Computed values

| Formula | Space group | Case | Functional | Remark | Result |
|---|---|---|---|---|---|
| Ti3YN | Pm-3m | - | DFT-PBE | - | density of states within about 0.2 eV of the Fermi energy 1.159 states/eV per atom |
| FeNiB2 | Pmn21 | - | DFT-PBEsol | doubtful | density of states within about 0.2 eV of the Fermi energy 0.286 states/eV per atom |
| AlIn₄PSb₄ | P4mm | at a pressure of 8 GPa | DFT (LDA) | doubtful | density of states within about 0.2 eV of the Fermi energy 0.478 states/eV per atom |
| CuNiHf₂ | Amm2 | +1.6% biaxial strain parallel to (010) | WC | doubtful: the average over energy may be far from the value at the Fermi level itself, and can even change the other way | density of states within about 0.2 eV of the Fermi energy 0.973 states/eV per atom |
| Sn4S5Te2Se | - | sheet | DFT-PBE | - | density of states within about 0.2 eV of the Fermi energy 0.171 states/eV per atom |
| AlZr₃ | Pm-3n | - | DFT-PBEsol | - | density of states within about 0.2 eV of the Fermi energy 1.104 states/eV per atom |
| TiZrN₂ | P4/mmm | uniaxially strained by +3% along [001], zero transverse strain | DFT-r2SCAN | - | density of states within about 0.2 eV of the Fermi energy 0.439 states/eV per atom; ⟨vF⟩ 7.023 10⁵ m/s; E(ε) − E(0) 15.23 meV/atom; uniaxial tensile stress (negative in compression) 14.29 GPa |
| HgCdO₂ | P4/mmm | under uniaxial strain of +0.75% in the [100] direction | r²SCAN+SOC | - | density of states within about 0.2 eV of the Fermi energy 0.142 states/eV per atom |
| SnGe₇ | R3m | -1.5% biaxial strain parallel to (0001) | GFN1-xTB (tight binding) | - | density of states within about 0.2 eV of the Fermi energy 0.070 states/eV per atom; E(ε) − E(0) 4.406 meV/atom; average in-plane normal stress (+ tensile, − compressive) -1.785 GPa |
| Ga₂PSb | P3m1 | -1% biaxial strain parallel to (0001) | BLYP | - | density of states within about 0.2 eV of the Fermi energy 0.065 states/eV per atom; E(ε) − E(0) 1.790 meV/atom; average in-plane normal stress (+ tensile, − compressive) -1.143 GPa |
| VTi₂TaSi₄ | Pmm2 | at a pressure of 16 GPa | DFT-PBEsol | - | density of states within about 0.2 eV of the Fermi energy 0.554 states/eV per atom |
| TaTiO₄ | Cmmm | +1% biaxial strain parallel to (100) | DFT (LDA) | - | density of states within about 0.2 eV of the Fermi energy 0.616 states/eV per atom; electron spin polarization in an energy window around EF 17.10 %; largest local magnetic moment (spin contribution) 0.227 μB |
| CuAl | R-3m | - | WC | - | density of states within about 0.2 eV of the Fermi energy 0.323 states/eV per atom; ⟨vF⟩ 9.677 10⁵ m/s |
| CrTi3MoN5 | I4mm | on the lattice of CrTi3ZrN5 | DFT (LDA) | - | density of states within about 0.2 eV of the Fermi energy 0.468 states/eV per atom; electron spin polarization in an energy window around EF -4.23 %; largest local magnetic moment (spin contribution) 2.324 μB |
| VW2Ge3Si3 | Cm | -4.5% biaxial strain in the (001) plane, other dimensions held | DFT-PBEsol | - | density of states within about 0.2 eV of the Fermi energy 0.297 states/eV per atom; E(ε) − E(0) 100.0 meV/atom; average in-plane normal stress (+ tensile, − compressive) -28.73 GPa |
| NiCuPtCo | P4mm | fixed CoPtPdNi cell | DFT-PBE | - | density of states within about 0.2 eV of the Fermi energy 1.103 states/eV per atom; ⟨vF⟩ 2.822 10⁵ m/s; electron spin polarization in an energy window around EF -59.19 %; largest local magnetic moment (spin contribution) 1.844 μB; intraband plasma frequency ωp (isotropic average) 5.451 eV; bare in-plane plasma frequency ωp,ab 5.728 eV |